| compound | symmetry | system | observed | method | result |
|---|---|---|---|---|---|
| Ni3GeS4 | Pmm2 | - | - | r2SCAN | near-Fermi-level density of states (DOS, window half-width ≈ 0.2 eV) 0.740 states/eV per atom |
| Ir5Pt | Cmmm | - | - | LDA | near-Fermi-level density of states (DOS, window half-width ≈ 0.2 eV) 1.045 states/eV per atom |
| L12 Fe3Al | Pm-3m | - | Fe3Al (Fm-3m): ordered moment 2.2 μB (for Fe, Fe site with eight Fe neighbours) | PBEsol+SOC | near-Fermi-level density of states (DOS, window half-width ≈ 0.2 eV) 0.604 states/eV per atom; maximum site-projected spin moment 2.278 μB; largest orbital moment magnitude on any atom 0.060 μB |
| Mg2Ir2Ga3 | C2/m | +2.4% biaxial strain in the (001) plane, other dimensions held | - | r2SCAN | near-Fermi-level density of states (DOS, window half-width ≈ 0.2 eV) 0.373 states/eV per atom; average in-plane stress (σxx + σyy)/2 (tensile > 0) 4.517 GPa |
| cobalt monoboride (CoB) | Pnma | - | - | LDA | near-Fermi-level density of states (DOS, window half-width ≈ 0.2 eV) 0.208 states/eV per atom |
| In3B2Sb5 | C2/m | - | - | PBEsol | near-Fermi-level density of states (DOS, window half-width ≈ 0.2 eV) 0.416 states/eV per atom |
| Hf4RhCu | Cmmm | - | - | r2SCAN-L | near-Fermi-level density of states (DOS, window half-width ≈ 0.2 eV) 0.581 states/eV per atom |
| IrCu8 | I4/mmm | - | - | PBEsol | near-Fermi-level density of states (DOS, window half-width ≈ 0.2 eV) 0.461 states/eV per atom |
| Pd5PbSb | P4/mmm | - | - | revTPSS | near-Fermi-level density of states (DOS, window half-width ≈ 0.2 eV) 0.419 states/eV per atom |
| VSn2S6 | C2/m | - | - | rVV10 | near-Fermi-level density of states (DOS, window half-width ≈ 0.2 eV) 0.433 states/eV per atom; spin polarization near the Fermi level 82.71 %; isotropic shear modulus μ (Hill approximation) 20.06 GPa; Hill Young's modulus EH 51.22 GPa; maximum site-projected spin moment 1.025 μB; ν_VRH 0.277 |
| TiTa2GeC4 | R3m | - | - | PBEsol | near-Fermi-level density of states (DOS, window half-width ≈ 0.2 eV) 0.175 states/eV per atom |
| Mo3Sb | Pm-3n | +1% biaxial strain in the (001) plane | - | MS-B86bl | near-Fermi-level density of states (DOS, window half-width ≈ 0.2 eV) 0.693 states/eV per atom |